Within r2SCAN, Rb3PuV2O8 (P-3m1) is found to have a magnetic moment on the plutonium atom of 4.29 μ_B and a magnetic moment on the vanadium atom of 0.06 μ_B.